* thiophene adsorbed on Mo(110), with half a layer of O in threefold hollows (2×1), intact molecule, surface coverage 0.89 nm^-2: vdW-DF2 (remark: not checked against measurements) adsorption energy, negative when adsorption is favourable -0.58 eV
* hydroxylated monoclinic HfO2(-111), with 2.3 terminal OH and 2.3 bridging OH per nm², Mo atom (bonded to O and 4 Cl, and to O of the surface) of intact adsorbed MoOCl4, coverage 0.76 per nm²: r2SCAN on r2SCAN+rVV10 geometries (remark: partly dissociated, with a bond stretched by over 18%; a bond of the surface opens; less sure, as electrons probably drifted into a level that the hole pulls down) Bader charge on Mo in the core-hole state, including the charge of the hole 2.12 e, adsorbate's uptake of Bader electrons in response to core ionisation (overstates the charge transfer) 0.58
* Mo(NMe2)4 adsorbed on TiN(111), with a full layer of O in the places of the next N, and H on one O in three, intact molecule, surface coverage 1.08 nm^-2: r2SCAN+rVV10 (remark: an idealized termination; at best metastable, as a reacted form is lower in r2SCAN+rVV10) deformation energy of the surface 0.08 eV, E(adsorbate in adsorbed geometry) − E(relaxed free adsorbate) 0.20 eV, adsorbate-surface interaction energy E_int at the adsorbed geometry -1.38 eV, adsorption energy contribution from nonlocal vdW correlation -0.71 eV
* the gas-phase dissociative electron attachment e⁻ + OsBr4 → OsBr3 + Br⁻: r2SCAN-D4//ωB97X-D3(BJ) (remark: not checked against measurements; a ground state's spin is unsure) 0 K thermochemical threshold energy -0.58 eV
* amorphous InGaZnO4 of low density (5.24 g/cm³), O atom (bonded to 3 In and 1 Ga at 1.92 to 2.47 Å), defect-free, quenched sample 6: LAK on r2SCAN geometries (remark: such values missed their lab check; a learned potential made the glass) ¹⁷O quadrupolar coupling constant C_Q 3.49 MHz
* Sn(NMe2)4 adsorbed on Si(111), with one H on each top Si atom, intact molecule, surface coverage 0.87 nm^-2: rev-vdW-DF2//r2SCAN+rVV10 (remark: not checked against measurements) adsorption energy, negative when adsorption is favourable -0.47 eV
* Rh(111): O2* → 2 O*: rev-vdW-DF2 (remark: this method missed its lab check) forward barrier E_a,fwd, referenced to the adsorbed reactant 0.09 eV, saddle-point energy with respect to the gaseous reactant -1.61 eV
* Y adatom on freestanding monolayer 1T-SnS2: HSE06 (remark: such sites, shapes and spins missed their lab check) μ_spin, net, at charge +2 1 μB, d_NN(Y–S), q = +2 2.54 Å, Δz of Y above the outermost atomic plane (q = +2) 1.24 Å, atomic charge of Y by Bader partitioning, total charge +2 1.95 e, μ_spin, net, at charge +1 0.0 μB, d_NN(Y–S), q = +1 2.58 Å
* clean InP(110), reaction GaCl(g) → GaCl* (adsorption of a growth species), 1.47 nm² cell: HSE06-D3(BJ)//r2SCAN+rVV10 (remark: its k-points omit Γ, so the gap may be too wide) computed gap of the thin slab with its surface states (before adsorption) 2.37 eV, highest occupied level of the slab (before adsorption, relative to vacuum) -5.83 eV, lowest unoccupied level of the slab (before adsorption, relative to vacuum) -3.46 eV, computed gap of the thin slab with its surface states (with the molecule adsorbed) 2.29 eV, highest occupied level of the slab (with the molecule adsorbed, relative to vacuum) -5.77 eV, lowest unoccupied level of the slab (with the molecule adsorbed, relative to vacuum) -3.48 eV
* alpha-aluminum oxide (space group R-3c), S-on-O substitution (S_O), N↑ − N↓ equivalent to 1 μB at q = +3 and 0 μB at q = +2, higher-lying local minimum at q = +2: HSE06 (remark: it has rearranged away from the named sites; one charge is never the lowest (negative U); one vibration describes it poorly; such values missed their lab check) Huang–Rhys factor in charge state +3, starting from the geometry of charge state +2 55, effective vibrational quantum ħΩ at charge +3 along the generalized coordinate Q between charge states +3 and +2 28 meV, Huang–Rhys factor in charge state +2, starting from the geometry of charge state +3 76, effective vibrational quantum ħΩ at charge +2 along the generalized coordinate Q between charge states +3 and +2 34 meV, luminescence band width at 0 K for capture of an electron by the defect with charge +3 0.65 eV
* bare tungsten(110), tetrakis(dimethylamido)hafnium adsorbed on a full inhibitor layer of acetic acid (bound by AcOH → C2H3O2* + ½ H2; 7.4 per nm²), less one molecule per cell,, 1.48 nm² supercell, gas pressure 10 Pa: transition-state theory on r2SCAN+rVV10 (remark: not checked against measurements; with estimated vibrations) log10 θ_mol,eq (fractional, non-reactive) at 250 °C -10.9
* amorphous TiO2 with 4.1 OH per 100 Å² of surface, reaction O-H* + MoCl5 → O-MoCl4* + HCl at a full inhibitor layer of ethanol (bound by EtOH + OH* → C2H5O* + H2O; 4.1 per nm²), less one molecule per cell,, surface cell area 1.46 nm²: r2SCAN+rVV10 (remark: not checked against measurements; from a constrained structure, not a true saddle; one patch of a glass that a learned potential made; the products lie above the transition state) E_TS − E(separated reactants) -0.46 eV, increase in TS energy caused by the inhibitor, relative to the uninhibited surface, each at its best site 0.52 eV
* reaction CHF=CF(g) + e⁻ → C2HF⁺(g) + F⁻(g) + e⁻, parent molecule: 1,2-difluorovinyl radical: ωB97M-V//ωB97X-D3(BJ) (remark: not checked against measurements) 0 K thermochemical threshold energy 10.01 eV
* HfSiO4 in non-crystalline form, reaction Hf-O + H2O → Hf-OH + H-O of one molecule with one Hf-O bond, scission of a representative 2.07 Å bond, with 6 O around the attacked hafnium and 3 Hf around the leaving oxygen, whose other bonds lie 98° and 138° from it: PBE0-D3(BJ) on r2SCAN+rVV10 geometries (remark: barely checked against measurements; a learned potential made the glass; other bonds change too; probably about 0.2 eV too low, to judge by coupled cluster on molecules; the search is unsure in glasses with a metal; the attacked bond doesn't fully break) TS energy (relative to the isolated molecule and bare glass) 0.29 eV
* gas-phase dissociation ZnEt(OSiMe3)⁺ → Zn(OSiMe3) + C2H5⁺: ωB97M-V//ωB97X-D3(BJ) (remark: not checked against measurements) energy of dissociation at 0 K 2.31 eV
* gaseous Re(O)Me⁺, quartet, cation of: methyloxorhenium: ωB97X-D3(BJ) (remark: a ground state's spin is unsure) d(Re–O) 1.651 Å, d(Re–C) 2.023 Å, C-Re-O bond angle 121 degrees
* single gas-phase pair of neutral F and Ru atoms, lowest state found, E(AB) − E(A) − E(B): scalar-relativistic r2SCAN (remark: not checked against measurements) two-body interaction energy at 1.1 Å separation 27.44 eV, two-body interaction energy at 1.2 Å separation 14.65 eV, two-body interaction energy at 1.3 Å separation 6.581 eV, two-body interaction energy at 1.4 Å separation 1.674 eV, two-body interaction energy at 1.5 Å separation -1.162 eV, two-body interaction energy at 1.6 Å separation -2.839 eV
* fcc Ir(111) / 1 atomic plane of rock-salt TiN(001) / fcc Ir(111) junction, stack listed bottom to top, 16:11:16 surface unit cells, maximum strain 2.4%, twist between close-packed rows of successive crystals 4° then 4°, leads aligned: r2SCAN (remark: an idealized interface) lower Ir/TiN interfacial interlayer spacing 2.41 Å, nearest-neighbour Ir–N spacing (minimum) between the underlying Ir and the TiN 2.08 Å, nearest-neighbour Ir–Ti spacing (minimum) between the underlying Ir and the TiN 2.56 Å
* wurtzite GaN doped with 50% Lu on the cation sites, fully relaxed, single Ga24Lu24N48 SQS: HSE06 (remark: not checked against measurements) unit-cell edge length a 3.488 Å, c-axis lattice parameter 5.248 Å
* α-cristobalite SiO2(101) surface with 4.9 single silanol groups per nm², C atom (in a molecule with no bond to the surface; bonded to H, 2 C and Hf; one of 8 alike) of intact adsorbed Hf(MeCp)2Me(OMe), surface concentration Γ = 0.61 nm⁻²: r2SCAN+rVV10 C–H bond length 1.08 Å, minimum C–C bond length 1.41 Å, maximum C–C bond length 1.42 Å, C–Hf bond length 2.48 Å, height above the topmost non-hydrogen atom of the adsorbate-free surface 3.4 Å
* Zr-substituted rutile TiO2 (1 Zr_Ti per 8-f.u. cell), pseudomorphic (101) layer on IrO2, P-1 symmetry: HSE06 on r2SCAN+rVV10 geometries (remark: not checked against measurements; for one orientation of the dopants) computed E_g 3.54 eV
* SiO2 on Si(001) under 1.5% biaxial tension, Si atom (bonded to 3 Si at 2.28 to 2.38 Å; 0.0 Å from the defect's centre; 1.4 Å into the Si from the interface) at a Si dangling bond (backed by three Si, a model of the Pb1 centre) (charge +1; 1.4 Å into the Si from the interface) in a stack: HSE06 (remark: one small model of the interface) silicon partial atomic charge (IAO scheme, ground state) 0.14 e
* beta-silicon nitride, Rh-on-Si substitution (Rh_Si), total magnetization (μB): 2 for q = -1, 3 for q = -2: r2SCAN (remark: such barriers missed their lab check, and real ones can be far lower) classical e⁻ capture barrier (CCD curve crossing, q_initial = -1) 0.58 eV, nonradiative electron capture barrier in the Marcus approximation, charge state -1 before capture 0.63 eV, Marcus-theory energy barrier to hole capture, initial charge -2 1.39 eV
* gas-phase ligand exchange Pt(MeCp)(CH3)3 + BCl3 → Pt(MeCp)(CH3)2Cl + BCl2CH3: PBE0-D3(BJ)//ωB97X-D3(BJ) (remark: not checked against measurements; part of the path wasn't followed, so the barrier may be higher) Δ‡H at 298 K (singlet PES, referenced to separated reactants) 62.3 kJ/mol
* single gas-phase pair of neutral Hf and Pt atoms, lowest state found, E(AB) − E(A) − E(B): scalar-relativistic LDA (remark: not checked against measurements) two-body interaction energy at 0.45 Å separation 7409.1 eV, two-body interaction energy at 0.5 Å separation 5208.8 eV, two-body interaction energy at 0.6 Å separation 2628.4 eV, two-body interaction energy at 0.7 Å separation 1425.6 eV, two-body interaction energy at 0.8 Å separation 806.9 eV, two-body interaction energy at 0.9 Å separation 468.7 eV
* polar orthorhombic (Pca21) ZrO2 with Gd on 3.12% of the cation sites, Sc on 3.12% of the cation sites and compensating vacancies on 1.56% of the O sites, stress-free, one quasi-random Zr30GdScO63 cell: r2SCAN (remark: not checked against measurements) bulk modulus K (VRH) 202 GPa, arithmetic mean of the Voigt and Reuss shear moduli 98 GPa
* NaAlSi (space group P4/nmm), r2SCAN-optimized geometry: LAK areal ballistic conductance for transport normal to the (001) plane 0.0141 ×10¹⁵ S/m², areal ballistic conductance for transport normal to the (100) plane 0.0769 ×10¹⁵ S/m², areal ballistic conductance for transport normal to the (110) plane 0.0865 ×10¹⁵ S/m², areal ballistic conductance for transport normal to the (101) plane 0.0687 ×10¹⁵ S/m², areal ballistic conductance for transport normal to the (111) plane 0.0806 ×10¹⁵ S/m²
* bare ruthenium(0001), reaction Ru(dmpd)2 → C14H21Ru* + H* (by C-H scission; Ru(dmpd)2 = bis(2,4-dimethylpentadienyl)ruthenium) at a full inhibitor layer of acetic acid (bound by AcOH → C2H3O2* + ½ H2; 7.6 per nm²), less one molecule per cell,, surface cell area 1.57 nm²: rev-vdW-DF2//r2SCAN+rVV10 (remark: not checked against measurements) E_TS − E(separated reactants) 1.77 eV, surface reaction barrier starting from the adsorbed state 2.26 eV, increase in TS energy caused by the inhibitor, relative to the uninhibited surface, each at its best site 4.72 eV
* gas-phase dissociation Pd(allyl)(NH2) → Pd(NH2) + allyl: ωB97M-V//ωB97X-D3(BJ) (remark: not checked against measurements; unsure, as CCSD(T) disagrees) BDE(0 K) 2.50 eV
* amorphous In-Zn oxide (In:Zn = 1:5), O atom (bonded to 2 In and 3 Zn; 3.31 Å from the defect) at an O vacancy (charge 0; the missing O was bonded to 1 In and 3 Zn; nearest metals Zn at 1.7 Å, Zn at 1.8 Å, Zn at 2.1 Å, In at 2.2 Å and Zn at 2.9 Å): HSE06 on r2SCAN geometries (remark: such values missed their lab check; a learned potential made the glass; it may ionize in a larger cell; the sign means little, as η is near 1) ¹⁷O quadrupolar coupling constant C_Q -2.84 MHz
* amorphous In-Ga-Zn oxide (In:Ga:Zn = 1:1:2), O atom (bonded to 1 In, 1 Ga and 2 Zn; 3.74 Å from the defect) at an O vacancy (charge 0; the missing O was bonded to 1 In and 2 Zn; nearest metals In at 1.8 Å, Zn at 1.8 Å, Zn at 2.2 Å, Zn at 2.8 Å and In at 3.4 Å): r2SCAN (remark: such values missed their lab check; a learned potential made the glass) ¹⁷O quadrupolar coupling constant C_Q -3.27 MHz, EFG asymmetry parameter η 0.45
* monoclinic (P21/c) Hf0.5Zr0.5O2 with Y on 6.25% of the cation sites, Gd on 6.25% of the cation sites and compensating vacancies on 3.12% of the O sites, stress-free, one quasi-random Hf14Zr14Y2Gd2O62 cell: LDA ⟨ε^S⟩, static relative permittivity 18.1, smallest eigenvalue of the static ε_r tensor at zero strain change 15.6, middle principal static relative permittivity at fixed strain 18.6, highest principal static k value at fixed strain 20.2